Calculated properties

Task: estimate the rev-vdW-DF2//r²SCAN+rVV10 result for the reaction ZrCp(NMe2)3 → Zr(C5H5)(NMe2)2* + NMe2* (dissociative adsorption) on bare Ge(100) with asymmetric dimers in a p(2×2) arrangement (surface cell area 1.28 nm²) (remark: not checked against measurements).
Answer: reaction energy ΔE, separated reactants → product -1.60 eV and reaction energy relative to the separated reactants, product at the best site found -2.15 eV